DFT results

compound & system & functional & remark & core-level Hf 4f7/2 binding energy (from the vacuum level of the adsorbate-free surface, calibrated to one measured line) [eV] \\
\hline
HfO2 (amorphous, 6.7 surface OH per nm²) & Hf atom (bonded to 4 F, and to 3 O of the surface) of intact adsorbed HfF4, surface coverage 0.84 nm⁻² & PBEsol ΔSCF on r2SCAN+rVV10 geometries & its lab check passed, but had no case like this; one small patch, and a learned potential made the glass; its calibration, in a metal, may not carry over; less sure for a transition metal in a compound & 21.53 \\